DFT results

[HISS] oxygen interstitial near the heterointerface of an amorphous Al₂O₃ film on amorphous In₃GaZn₂O₈, d = 1.3 Å from interface 1 into a-Al₂O₃, bonding: 2 O (q = +2), 3 Al (q = -2) (remark: one site in one model; includes a wider rearrangement of the stack; the defect moves or rebonds away from this site; not converged with the cell's size; its depth differs with its charge; the same calculation in HSE06 missed its lab check): (0/-2) charge transition level above the VBM of amorphous In₃GaZn₂O₈ = 2.34 eV
[HISS] N on O's site near the interface of amorphous HfO2 on amorphous In3GaZn2O8, 6.4 Å into the amorphous In3GaZn2O8 from interface 1, at a site bonded to 1 Ga + 2 In + 1 Zn (remark: one site in one model; a metastable level in HSE06; includes a wider rearrangement of the stack; not converged with the cell's size; its depth differs with its charge; the same calculation in HSE06 missed its lab check): (+4/+3) charge transition level above the VBM of amorphous In₃GaZn₂O₈ = 1.91 eV